Calculated properties

Task: estimate the HSE06 result for Nb substituting for U in Cs2US4 (I4/mmm) (1 in 5) (remark: doubtful: the k-mesh, or the interpolation on it, may be too coarse).
Answer: calculated widest gap near the Fermi level 0.989 eV

Task: estimate the TM result for Mg₃Pb₁₂Te₂S₁₀Se₃ (Cm) (pair in the close arrangement).
Answer: calculated widest gap near the Fermi level 0.647 eV and calculated gap between filled and empty levels 0.647 eV

Task: estimate the HISS result for an ultrathin sheet of Au₂BrI (P4₂cm) (2-layer stack).
Answer: calculated smallest direct gap 2.694 eV and hole mass (harmonic mean over directions) 0.375 m_e

Q: What does HSE06 give for the (010) surface of Cr2O3 (Immm) (3.9 Å film) (remark: not the ground state)?
A: The calculated band gap is 3.0 eV.
As measured, bulk Cr2O3 (eskolaite, R-3c) has a band gap of 3.5 eV.

Q: What does r2SCAN-L give for Au incorporated on the Pd sublattice (Au_Pd) in Pt₉Pd₂Sb (P4/mmm) (1-in-8 replacement) (remark: doubtful: it includes the strain energy of another functional's geometry)?
A: The substitution energy is 0.3 eV.

Task: estimate the HSE06 result for the (112̄0) surface of HfTi₃As₂P₂ (P3m1) (7.1 Å thick layer) (remark: doubtful: it includes the strain energy of another functional's geometry).
Answer: surface energy 1.7 J/m²

Q: What does r2SCAN+rVV10 give for Ni₃AgCu₄ (Pmm2)?
A: The calculated band gap is 0.0 eV.

Q: What does PBEsol give for Pd substituting for Ni (6-fold site) in La7Ni16 (Fmm2) (1 in 32)?
A: The density of states within about 0.4 eV of the Fermi level is 0.636 states/eV per atom.